amorphous Si3N4 with 4.3 NH2 and 4.3 NH per nm², reaction [C8H17O3P]H* + HfCl4 → [C8H17O3P]HfCl3* + HCl at a full inhibitor layer of octylphosphonic acid (bound by OctPO3H2 + NH2* → PC8H18O3* + NH3; 4.3 per nm²), less one molecule per cell,, 1.16 nm² cell
functional: ωB97M-V//r²SCAN+rVV10
remark: not checked against measurements; from a constrained structure, not a true saddle; its edge-sharing tetrahedra may be unusually reactive; one patch of a glass that a learned potential made; the reference layer relaxed to a lower form; the slab has a lower form; the top may be a constrained point on the way into the layer
ΔETS (vs. separated reactants): -0.29 eV

dried amorphous SiO2, with strained, exposed Si and 1.4 free OH per nm², reaction O-H* + Ru(tmm)(CO)3 → O-Ru(CO)3(tmm·H)* (Ru(tmm)(CO)3 = tricarbonyl(trimethylenemethane)ruthenium) at a full inhibitor layer of butanethiol (bound by BuSH → C4H9S* + H*; 0.7 per nm²), 1.45 nm² cell, gas at 10 Pa
functional: transition-state theory on HSE06-D3(BJ)//r²SCAN+rVV10
remark: not checked against measurements; from a constrained structure, not a true saddle; one patch of a glass that a learned potential made; the slab has a lower form; the true top may be higher; with estimated vibrations
log10 of the reverse rate constant in s⁻¹ at 250 °C: 0.5

bare amorphous Al2O3 surface, reaction Ru(dmbd)(CO)3 → Ru(dmbd)(CO)2* + CO (Ru(dmbd)(CO)3 = tricarbonyl(2,3-dimethylbutadiene)ruthenium), in-plane cell area 1.11 nm², pressure of the gas 10 Pa
functional: transition-state theory on r²SCAN+rVV10
remark: this method missed its lab check on sticking probabilities; one patch of a glass that a learned potential made
Arrhenius activation energy of the reaction from the adsorbed state at 250 °C: 1.17 eV
log10 of the attempt frequency for reaction from the adsorbed state in s⁻¹ at 250 °C: 13.6
log10 of the rate constant from the adsorbed state in s⁻¹ at 250 °C: 2.2
log10 of the reverse rate constant in s⁻¹ at 250 °C: 10.4
log10 of the reaction probability at 250 °C: -6.2

bare NiAl(110) surface, reaction MoO2Cl2 → MoOCl2* + O* at a full inhibitor layer of butanethiol (bound by BuSH → C4H9S* + ½ H2; 6.5 per nm²), in-plane cell area 0.92 nm², pressure of the gas 10 Pa
functional: transition-state theory on optB88-vdW//r²SCAN+rVV10
remark: not checked against measurements; from a constrained structure, not a true saddle; includes a rearrangement of the surface; the inhibitors move aside, over an unknown barrier; the product can fall back, so it assumes a further step that takes 1 s; the top may be a constrained point on the way into the layer; with estimated vibrations
log10 of the net turnover frequency in s⁻¹ at 250 °C, neglecting competing reactions: -13.2
log10 of the net turnover frequency in s⁻¹ at 400 °C, neglecting competing reactions: -11.8
log10 of the net turnover frequency in s⁻¹ at 550 °C, neglecting competing reactions: -12.1

wurtzite CoO(0001) with 5.7 bridging OH per nm² (a model of cobalt's native oxide), reaction O-H* + Ru(tmm)(CO)3 → O-Ru(CO)3(tmm·H)* (Ru(tmm)(CO)3 = tricarbonyl(trimethylenemethane)ruthenium) at a full inhibitor layer of 3-hexyne (bound by hexyne + H* → C6H11*; 2.8 per nm²), 1.40 nm² cell, gas at 10 Pa
functional: transition-state theory on r²SCAN+rVV10
remark: not checked against measurements; from a constrained structure, not a true saddle; the final products' energy is unknown; with estimated vibrations
log10 of the net turnover frequency in s⁻¹ at 150 °C, neglecting competing reactions: -37.0
log10 of the net turnover frequency in s⁻¹ at 250 °C, neglecting competing reactions: -30.1
log10 of the net turnover frequency in s⁻¹ at 350 °C, neglecting competing reactions: -25.4

bare TiC(100) surface, reaction Hf(NMe2)4 → C8H23HfN4* + H* (by C-H scission; Hf(NMe2)4 = tetrakis(dimethylamido)hafnium), simulation cell cross-section 1.21 nm²
functional: r²SCAN+rVV10
remark: not checked against measurements
reaction energy from the separated reactants to the adsorbed products: -1.94 eV

TiN(111), with a full layer of O in the places of the next N, and H on one O in three, carrying the product of O-H* + Ru(dmbd)(CO)3 → O-Ru(CO)3(dmbd·H)*, reaction Ru(CO)3(dmbd·H)* + H2 → RuH(CO)3(dmbd·H)* + H* (with that H on an atom that held the fragment), in-plane cell area 0.93 nm², pressure of the gas 10 Pa
functional: transition-state theory on rev-vdW-DF2//r²SCAN+rVV10
remark: not checked against measurements; includes a rearrangement of the surface; the product can fall back, so it assumes a further step that takes 1 s; with estimated vibrations
log10 of the net turnover frequency in s⁻¹ at 150 °C, neglecting competing reactions: -6.7
log10 of the net turnover frequency in s⁻¹ at 250 °C, neglecting competing reactions: -7.4
log10 of the net turnover frequency in s⁻¹ at 350 °C, neglecting competing reactions: -7.9
log10 of the net turnover frequency in s⁻¹ at 450 °C, neglecting competing reactions: -8.3

clean Cu(100) surface, reaction Ru(tmm)(CO)3 → Ru(tmm)(CO)2* + CO* (Ru(tmm)(CO)3 = tricarbonyl(trimethylenemethane)ruthenium) at a full inhibitor layer of (dimethylamino)trimethylsilane (bound by SiMe3(NMe2) → SiC5H14N* + ½ H2; 2.0 per nm²), less one molecule per cell,, simulation cell cross-section 1.01 nm²
functional: r²SCAN+rVV10
remark: not checked against measurements
ΔETS (vs. separated reactants): -1.20 eV
activation barrier from the adsorbed state: 0.30 eV
ΔETS, inhibited minus uninhibited surface, each at its best site: 0.04 eV
reaction energy from the separated reactants to the adsorbed products: -1.92 eV

pristine NiSi(010) in the Pnma setting, where b is the smallest lattice parameter, reaction Ru(dmbd)(CO)3 → C9H9O3Ru* + H* (by C-H scission; Ru(dmbd)(CO)3 = tricarbonyl(2,3-dimethylbutadiene)ruthenium), in-plane cell area 1.13 nm², pressure of the gas 10 Pa
functional: transition-state theory on optB88-vdW//r²SCAN+rVV10
remark: r2SCAN+rVV10 missed its lab check on sticking probabilities; a lower path may exist; a lower, reacted state exists; the slab has a lower form
log10 of the reverse rate constant in s⁻¹ at 250 °C: 3.0
log10 of the reaction probability at 250 °C: -1.5

native-oxide model for ruthenium consisting of a disordered RuO2 layer on Ru(0001) with 3.8 OH per square nanometre, isopropoxodimethylaluminium adsorbed, simulation cell cross-section 1.57 nm²
functional: transition-state theory on r²SCAN+rVV10
remark: not checked against measurements; a lower, reacted state exists; one patch of a glass that a learned potential made; the adsorbed molecule has a nearly broken bond; the reference surface relaxed to a lower form
Arrhenius E_des for intact molecular desorption at 250 °C: 2.87 eV
base-10 logarithm of the Arrhenius A factor for non-dissociative desorption in s⁻¹ at 250 °C: 21.0
log10 of the molecular desorption rate constant in s⁻¹ at 150 °C: -13.2
log10 of the molecular desorption rate constant in s⁻¹ at 250 °C: -6.6
log10 of the molecular desorption rate constant in s⁻¹ at 350 °C: -2.2
log10 of the molecular desorption rate constant in s⁻¹ at 450 °C: 1.0

clean Mo(110) surface, (tert-butylimido)tris(dimethylamido)tantalum adsorbed on a full inhibitor layer of butanethiol (bound by BuSH → C4H9S* + ½ H2; 5.9 per nm²), less one molecule per cell,, simulation cell cross-section 1.54 nm²
functional: optB88-vdW//r²SCAN+rVV10
remark: not checked against measurements; its electronic state is in doubt
non-dissociative adsorption energy (negative if bound): -0.98 eV

clean Ru(0001) surface, tricarbonyl(trimethylenemethane)ruthenium adsorbed on a full inhibitor layer of acetone (bound by acetone → C3H5O* + ½ H2; 4.4 per nm²), less one molecule per cell,, simulation cell cross-section 1.57 nm²
functional: optB88-vdW//r²SCAN+rVV10
remark: not checked against measurements; it binds more strongly between the inhibitors
non-dissociative adsorption energy (negative if bound): -0.95 eV

SiC (4H polytype, (0001) surface, one H bound to each top Si), methoxo(methyl)bis(methylcyclopentadienyl)hafnium adsorbed, simulation cell cross-section 0.98 nm²
functional: HSE06-D3(BJ)//r²SCAN+rVV10
remark: not checked against measurements; on the hexagonally stacked one of this polytype's two terraces
non-dissociative adsorption energy (negative if bound): -0.82 eV

clean W(110) surface, reaction [C2H3O2]* + MoO2(acac)2 → acac* + [C2H3O2]MoO2(acac)* (MoO2(acac)2 = bis(acetylacetonato)dioxomolybdenum) at a full inhibitor layer of acetic acid (bound by AcOH → C2H3O2* + ½ H2; 7.4 per nm²), less one molecule per cell,, in-plane cell area 1.48 nm², pressure of the gas 10 Pa
functional: transition-state theory on rev-vdW-DF2//r²SCAN+rVV10
remark: not checked against measurements; from a constrained structure, not a true saddle; its electronic state is in doubt; with estimated vibrations
log10 of the rate constant from the adsorbed state in s⁻¹ at 250 °C: -54.5

H/Co(0001) (θ = 1 ML, fcc hollows), reaction MoO2Cl2 → MoOCl2* + O*, simulation cell cross-section 0.84 nm²
functional: rev-vdW-DF2//r²SCAN+rVV10
remark: r2SCAN+rVV10 missed its lab check on barriers; from a constrained structure, not a true saddle
activation barrier from the adsorbed state: 2.60 eV
ΔETS (vs. separated reactants): 2.23 eV

native oxide of molybdenum, modeled as amorphous MoO3 with 4.1 OH per nm², reaction Ru(EtCp)(dmpd) → RuC14H20* (in which its Ru-C bond parts; Ru(EtCp)(dmpd) = (2,4-dimethylpentadienyl)(ethylcyclopentadienyl)ruthenium), simulation cell cross-section 1.46 nm²
functional: optB88-vdW//r²SCAN+rVV10
remark: r2SCAN+rVV10 missed its lab check on barriers; a spin crossing wasn't calculated; an approximate top, which may be no true saddle; an electron probably moves on adsorption; its electronic state is in doubt; one patch of a glass that a learned potential made; the adsorbed molecule is an ion; the path was followed in a higher electronic state
activation barrier from the adsorbed state: 0.72 eV